First-principles data

TiPdPb (F-43m) was studied in GLLB-SC, where its hole effective mass m_h* harmonically averaged over directions equals 0.702 mₑ.

Within r2SCAN meta-GGA, Ba2LaNbO6 (C2/m) (under +1.5% shear between [010] and [100]) (remark: doubtful) is found to have a hole effective mass m_h* harmonically averaged over directions of 1.964 mₑ.

YGaN2 (R-3m) was studied in r2SCAN meta-GGA, where its hole effective mass m_h* harmonically averaged over directions equals 0.735 mₑ.

thallium(I) hexafluoroantimonate (R-3) (keeping the TlUF6 lattice) was studied in DFT (PBEsol), where its hole effective mass m_h* harmonically averaged over directions equals 2.818 mₑ.

When unstrained TiO2 (anatase, I41/amd) is measured, the hole mass is 0.8 m_e. titanium(IV) oxide (I41/a) (keeping the NbO2 lattice) was studied in r2SCAN meta-GGA, where its hole effective mass m_h* harmonically averaged over directions equals 2.051 mₑ and its highest phonon frequency at q = 0 for the cell used in the calculation equals 775.4 1/cm.

Within r2SCAN meta-GGA, Li10SiP2Se12 (P42mc) is found to have a hole effective mass m_h* harmonically averaged over directions of 2.764 mₑ.

scheelite-type LuVO4 (I41/a) (-1.2% biaxial strain in the (110) plane) was studied in r2SCAN meta-GGA (remark: doubtful), where its hole effective mass m_h* harmonically averaged over directions equals 1.970 mₑ.

beta-KrF2 (P42/mnm) was studied in r2SCAN+D3(BJ), where its hole effective mass m_h* harmonically averaged over directions equals 2.253 mₑ.